Simulation summary

Formula  System  Method  Remark  Result
hydroxylated m-ZrO2(-111) with 4.5 bridging OH/nm²  inhibitor layer of acetic acid (bound by AcOH + OH* → C2H3O2* + H2O), 1.33 nm² cell  optB88-vdW//r2SCAN+rVV10  r2SCAN+rVV10 missed its lab check on layers' densities and losses  ΔE per molecule added, θ = 0 → 0.8 nm⁻² -1.07 eV; ΔE per molecule added, θ = 0.8 → 1.5 nm⁻² -1.10 eV; ΔE per molecule added, θ = 1.5 → 2.3 nm⁻² -1.11 eV; ΔE per molecule added, θ = 2.3 → 3 nm⁻² -0.52 eV; ΔE per molecule added, θ = 3 → 3.8 nm⁻² -0.81 eV; ΔE per molecule added, θ = 3.8 → 4.5 nm⁻² -0.29 eV
non-crystalline Si3N4 with 4.3 surface NH2 and 4.3 surface NH per square nanometer  reaction [C11H19O2]* + MoCl5 → Cl* + [C11H19O2]MoCl4 at a full inhibitor layer of 2,2,6,6-tetramethyl-3,5-heptanedione (enol) (bound by Hthd + NH2* → C11H19O2* + NH3; 1.7 per nm²), 1.16 nm² cell  optB88-vdW//r2SCAN+rVV10  not checked against measurements; a structure isn't fully relaxed; from a constrained structure, not a true saddle; its edge-sharing tetrahedra may be unusually reactive; its electronic state is in doubt; one patch of a glass that a learned potential made; the slab has a lower form  energy barrier with respect to the adsorbed state 5.29 eV
O vacancy near the amorphous HfO2/amorphous InGaZn4O7 interface  6.7 Å into the amorphous InGaZn4O7 from interface 1  HSE06  one site in one model; shallow levels aren't counted; a lower structure may be missing  charge state stable throughout the band gap of amorphous InGaZn4O7 2 e
180° DW parallel to (10-10) in R3c LiTaO3  the X wall, at -3% biaxial strain across the polar axis  PBEsol  -  domain wall width (2ξ, tanh profile) 1.8 angstrom